First-principles data

When RaHAt [P4/nmm] is calculated with r²SCAN+rVV10 shifted to the HSE06 gap, the refractive index at long wavelengths is 2.12, the electronic permittivity is 4.51, the refractive index at 589 nm is 2.21, the birefringence at long wavelengths is 0.007, the birefringence at 589 nm is 0.013 and the Abbe number is 19. When RbBiCu2Cl6 [R-3] is calculated with r²SCAN shifted to the HSE06 gap with spin–orbit coupling, the refractive index at long wavelengths is 1.92, the electronic permittivity is 3.68, the refractive index at 589 nm is 2.08, the birefringence at long wavelengths is 0.188, the birefringence at 589 nm is 0.290 and the onset of direct absorption at 1 per μm is 2.70 eV. We ran r²SCAN+rVV10 shifted to the HSE06 gap on Cs3Ca2PaSe6 [C2/m] and found that its refractive index at long wavelengths is 2.18, its electronic permittivity is 4.76, its refractive index at 589 nm is 2.30, its birefringence at long wavelengths is 0.033, its birefringence at 589 nm is 0.051 and its Abbe number is 12. We ran r²SCAN shifted to the HSE06 gap on LiVRuSi [F-43m] and found that its refractive index at long wavelengths is 5.06, its electronic permittivity is 25.6, its refractive index at 589 nm is 5.16, its onset of direct absorption at 1 per μm is 1.47 eV, its calculated onset above band gap is 0.49 eV and its onset of direct absorption at 10 per μm is 1.49 eV. When K2CaCd2S4 [C2/m] is calculated with r²SCAN+rVV10 shifted to the HSE06 gap, the refractive index at long wavelengths is 2.11, the electronic permittivity is 4.43, the refractive index at 589 nm is 2.20, the birefringence at long wavelengths is 0.054, the birefringence at 589 nm is 0.063 and the onset of direct absorption at 1 per μm is 2.98 eV. When Tl4Bi2S5 [Pnma] is calculated with r²SCAN shifted to the HSE06 gap with spin–orbit coupling, the refractive index at long wavelengths is 3.70, the electronic permittivity is 13.7, the refractive index at 589 nm is 4.38, the birefringence at long wavelengths is 0.062, the birefringence at 589 nm is 0.267 and the onset of direct absorption at 1 per μm is 1.19 eV. When C14H10ClN3Pd [C2/c] is calculated with r²SCAN+rVV10 shifted to the HSE06 gap, the refractive index at long wavelengths is 2.05, the electronic permittivity is 4.19, the refractive index at 589 nm is 2.23, the birefringence at long wavelengths is 0.734, the birefringence at 589 nm is 1.030 and the onset of direct absorption at 1 per μm is 2.68 eV. When C12H14BiBr5N2 [P21/c] is calculated with r²SCAN shifted to the HSE06 gap with spin–orbit coupling, the refractive index at long wavelengths is 2.04, the electronic permittivity is 4.17, the refractive index at 589 nm is 2.46, the birefringence at long wavelengths is 0.254, the birefringence at 589 nm is 1.018 and the onset of direct absorption at 1 per μm is 2.06 eV.